Simulation summary

Q: What does rev-vdW-DF2 give for CH3C(N)(O)N adsorbed on Cu(111)?
A: The d_min(C–Cu), adsorbate C to surface Cu is 2.23 Å, the d_min(N–Cu), adsorbate N to surface Cu is 1.89 Å, the d_min(O–Cu), adsorbate O to surface Cu is 2.06 Å, the d(C–H) in the adsorbate is 1.10 Å, the C–C bond distance in the adsorbate is 1.52 Å and the d(C–N) in the adsorbate is 1.50 Å.